First-principles data

isotropic Eliashberg theory in r2SCAN run on La3RhSe2 in C2/m, #12, spin-orbit: if heavy finished: superconducting temperature by isotropic Eliashberg theory = 0.3 K
DFT-r2SCAN run on stannite Cu2ZnGeS4 in I-42m, gap: own, wavelength: 589, thickness: 500 finished: theoretical height of the onset of absorption above the band gap = 0.05 eV, theoretical Kane energy of the transition across the least direct gap = 1.94 eV, refractive index at 589 nm = 3.00, birefringence at 589 nm = 0.314 [measured: Cu2ZnGeS4 (phase not stated): refractive index 2.65 (at 886 nm, at photon energy 1.4 eV)]
r2SCAN with the gap of HSE06, with independent particles run on orthorhombic perovskite CaZrO3 finished: film's extinction coefficient k at 193 nm = 0.46, film's refractive index n at 193 nm = 2.84
DFT-HSE06 run on ZrTe4 in P21/m, #11 finished: theoretical least direct gap = 0.71 eV, theoretical band gap with spin-orbit coupling = 0.47 eV
r2SCAN+rVV10 run on Sc2SbTe in P63/mmc, #194, (10-10) face finished: surface energy = 0.88 J/m²
DFT-r2SCAN run on HfCu2 in I4/mmm finished: net magnetic moment = 0.00 μB per atom
DFT-r2SCAN run on PaCF in R-3m, #166 finished: formation energy = -2.02 eV per atom
DFT-r2SCAN run on La2Zn5Ga3 in Ibam, #72 finished: net magnetic moment = 0.00 μB per atom
the Bethe-Salpeter equation (on r2SCAN's bands) run on SnH4 in C2/c, #15 finished: binding energy of the lowest singlet exciton by the Bethe-Salpeter equation = 1.152 eV, height of the lowest singlet exciton above the lowest triplet = 1049.1 meV, best-polarised oscillator strength of the first bright exciton = 12.6 per nm³, total oscillator strength of the first bright exciton = 4.21 per nm³, separation of the lowest singlet from the first that isn't dark = 5 meV, height of the first bright exciton above the lowest singlet = 5 meV
HSE06 with spin-orbit coupling where it matters, averaged at 300 K, over all directions run on La3BiO7 in Cmcm finished: mean hole mass in HSE06 = 2.39 mₑ
DFT-r2SCAN run on La3AlC3 in Pmma finished: ratio of the second-greatest to the greatest of the three principal plasma energies = 1, share of sunlight that a flat surface absorbs = 55 %, transmittance of daylight through a film 10 nm thick = 42 %, plasmonic quality −ε1/ε2 at 633 nm = 0.06, reflectance at 633 nm = 47 %, contrast of the reflectance between polarisations at 633 nm = 8 points
DFT-HSE06 run on BiMg2O4 in C2/m, #12 finished: theoretical least direct gap = 1.44 eV
DFT-r2SCAN run on LuMn6Sn6 in P6/mmm, #191 finished: formation energy = -0.16 eV per atom
r2SCAN+U run on CuFeO3 in Cmmm finished: formation energy = -1.14 eV per atom
DFT-r2SCAN run on CsMnH3 in P63/mmc, #194, (10-10) face finished: surface energy = 0.20 J/m²
r2SCAN+rVV10 run on Si2Se in Cmcm, #63, (010) face finished: surface energy = 0.15 J/m²
DFT-HSE06 run on MgCrP2O7 in C2 finished: electronic permittivity = 2.80, lowest optical vibration at Γ = 75 cm⁻¹, highest vibration at Γ, with the longitudinal shift = 1270 cm⁻¹
AMSET without the carriers' screening of phonons (r2SCAN's bands fitted to HSE06's, with spin-orbit coupling) run on Ba4Au2O7 in P21/c, #14 finished: mobility of holes at 600 K by AMSET = 0.0 cm²/(V s), peak power factor with holes at 600 K by AMSET = 0.7 μW/(cm K²), Seebeck coefficient with 10¹⁹ holes per cm³ at 600 K by AMSET = 541 μV/K, peak figure of merit with holes at 600 K for an assumed lattice = 0.04, mobility of holes at 600 K by AMSET along the second-best axis = 0.0 cm²/(V s), rate at which polar phonons scatter holes in the pure crystal at 600 K = 1146.4 per ps
DFT-HSE06 run on CuSeCN in R3m, #160 finished: net magnetic moment = 0.00 μB per atom
DFT-PBEsol run on Zr2NiAl3 in R-3m, #166 finished: formation energy = -0.59 eV per atom
DFT-r2SCAN run on Mg2ZnP2 in P3m1, #156 finished: theoretical least direct gap = 1.86 eV
a fit to the RPA's screening (on r2SCAN's bands) run on CaY2Se2S2 in Pnma, #62 finished: inverse range of the screening = 1.25 Å⁻¹
Boltzmann equation in r2SCAN run on GeSi7 in P-43m, #215 finished: share of the lattice thermal conductivity that is tunnelling between modes at 300 K by the Boltzmann equation in r2SCAN = 0.37 %, ratio of the best direction's lattice thermal conductivity to the worst's at 300 K by the Boltzmann equation in r2SCAN = 1.00, lattice thermal conductivity in its worst direction at 300 K by the Boltzmann equation in r2SCAN = 68.61 W/(m K), mean width of the phonons, as a share of their frequency, in r2SCAN at 300 K = 0.3 %, mean lattice thermal conductivity at 300 K by the Boltzmann equation in r2SCAN = 68.61 W/(m K)
HSE06 with independent particles, at long wavelengths run on Ba2SrTeO6 in R-3, #148 finished: long-wave birefringence by independent particles on HSE06's bands = 0.011, long-wave refractive index by independent particles on HSE06's bands = 1.85